a-Si₃N₄ with 4.3 NH₂/nm² and 4.3 NH/nm², reaction N-H* + Hf(MeCp)2Me2 → N-Hf(MeCp)2Me* + CH4 (Hf(MeCp)2Me2 = dimethylbis(methylcyclopentadienyl)hafnium) at a full inhibitor layer of acetic acid (bound by AcOH + NH2* → C2H3O2* + NH3; 4.3 per nm²), lateral cell area 1.16 nm², under 10 Pa of gas by transition-state theory on r2SCAN+rVV10 (remark: not checked against measurements; a spectator ligand has slipped on or left its metal; its edge-sharing tetrahedra may be unusually reactive; one patch of a glass that a learned potential made; the slab has a lower form; with estimated vibrations) => lg(r_net / s⁻¹) per site, competing pathways excluded, T = 150 °C -23.1, lg(r_net / s⁻¹) per site, competing pathways excluded, T = 250 °C -19.3, lg(r_net / s⁻¹) per site, competing pathways excluded, T = 350 °C -16.7
OH-terminated amorphous Al₂O₃ (7.2 OH nm⁻²), reaction Mo(C6H6)2 → Mo(C6H6)* + C6H6 at a full inhibitor layer of bis(dimethylamino)dimethylsilane (bound by SiMe2(NMe2)2 + H* → SiC4H12N* + C2H7N; 1.8 per nm²), lateral cell area 1.11 nm², under 10 Pa of gas by transition-state theory on HSE06-D3(BJ)//r2SCAN+rVV10 (remark: not checked against measurements; a structure isn't fully relaxed; from a constrained structure, not a true saddle; one patch of a glass that a learned potential made; the slab has a lower form; with estimated vibrations) => lg(r_net / s⁻¹) per site, competing pathways excluded, T = 150 °C -20.8, lg(r_net / s⁻¹) per site, competing pathways excluded, T = 250 °C -16.2, lg(r_net / s⁻¹) per site, competing pathways excluded, T = 350 °C -13.1
amorphous SiO2 with 4.1 OH per nm², reaction O-H* + Ru(chd)(CO)3 → O-Ru(CO)3(chd·H)* (Ru(chd)(CO)3 = tricarbonyl(1,3-cyclohexadiene)ruthenium) at a full inhibitor layer of (dimethylamino)trimethylsilane (bound by SiMe3(NMe2) + H* → SiC3H9* + C2H7N; 2.8 per nm²), less one molecule per cell,, 1.45 nm² cell, gas at 10 Pa by transition-state theory on optB88-vdW//r2SCAN+rVV10 (remark: not checked against measurements; one patch of a glass that a learned potential made; the product can fall back, so it assumes a further step that takes 1 s; the slab has a lower form; with estimated vibrations) => lg(r_net / s⁻¹) per site, competing pathways excluded, T = 150 °C -14.2, lg(r_net / s⁻¹) per site, competing pathways excluded, T = 250 °C -14.0, lg(r_net / s⁻¹) per site, competing pathways excluded, T = 350 °C -14.2
W(110) (clean surface), reaction Hf(NMe2)4 → C8H23HfN4* + H* (by C-H scission; Hf(NMe2)4 = tetrakis(dimethylamido)hafnium) at a full inhibitor layer of (dimethylamino)trimethylsilane (bound by SiMe3(NMe2) → SiC5H14N* + ½ H2; 2.0 per nm²), lateral cell area 1.48 nm², under 10 Pa of gas by transition-state theory on r2SCAN+rVV10 (remark: not checked against measurements; an unconfirmed saddle; assumes that the H is carried off; the inhibitors move aside, over an unknown barrier; with estimated vibrations) => lg(r_net / s⁻¹) per site, competing pathways excluded, T = 150 °C -7.4, lg(r_net / s⁻¹) per site, competing pathways excluded, T = 250 °C -7.3, lg(r_net / s⁻¹) per site, competing pathways excluded, T = 350 °C -7.2